Crystal & Space group & System & Method & Calculated band-gap energy [eV] \\
\hline
MgCu₂SiSe₄ & Pmn2₁ & [010] axis strained uniaxially by -1.2% & HISS+SOC & 2.58 \\
GaAlB2N4 & R3m & at 10 GPa & DFT-r2SCAN & 3.19 \\
Ru₂IrNi₂Al₅ & P4mm & [100] axis strained uniaxially by -1.5% & SCAN & 0.00 \\
PdRu₇Si₄ & I4̄2m & same cell size and shape as PdPt₇Si₄ & DFT-PBEsol & 0.00 \\
VWB4 & Immm & - & DFT-HSE06 & 0.00 \\
quaternary Heusler MnCoNiSn & - & (001) in-plane biaxial strain of +1% & DFT-PBEsol & 0.00 \\
CaLaIr & I4mm & on the lattice of CaLaNi & DFT-HSE06 & 0.00 \\
GaAl₅N₆ & P3m1 & -3% [0001] uniaxial strain, lateral dimensions fixed & DFT-r2SCAN & 3.52 \\
LiScAuAl & F4̄3m & - & HSE12s & 0.47 \\
PbZn₄SeTe₄ & R3m & - & DFT-HSE06 & 1.05 \\
MgCd₂HgTe₄ & Pm & P = 2 GPa & DFT-HSE06 & 1.42 \\
LaCo₅Al₂ & I4/mmm & - & SCAN & 0.00 \\
NbP₂ & C2/m & - & DFT-HSE06 & 0.00 \\
Na3In2GaO6 & P-31m & -1% uniaxial strain along [0001] & r²SCAN+rVV10+SOC & 2.94 \\
In₄Al₂As₃Bi₃ & P3m1 & same cell size and shape as In₄Al₂As₃Sb₃ & HISS+SOC & 0.16 \\
L10 IrMn & P4/mmm & +3.6% shear deformation between [110] and [001] & DFT-HSE06 & 0.00 \\